Computed values

1. NaLiS2 in P3m1: SevenNet-l3i5 (machine-learned potential) lowest optical phonon at the zone centre (negative if imaginary) -48.57 cm⁻¹
2. pyrochlore bismuth stannate in Fd-3m, +2% uniaxial deformation along [001], cell otherwise fixed: PBE energy relative to the unstrained cell 4.020 meV/atom, uniaxial stress, positive in tension 4.861 GPa
3. ordered InTe₀.₅Se₀.₅ in Cm, ordered Cm structure with 41% unlike-atom pairs: PBE+D3(BJ) density 5.594 g/cm³, mean distance to the nearest neighbour 2.726 Å, lattice constant a 21.71 Å, lattice constant b 4.187 Å, lattice constant c 8.876 Å, β of the conventional cell 105.7 °
4. AlGa₅As₃Sb₃ in P3m1: PBE density 4.978 g/cm³, mean distance to the nearest neighbour 2.555 Å, lattice constant a 4.221 Å, lattice constant c 20.88 Å, mean distance from the As site to its 4 nearest neighbours 2.541 Å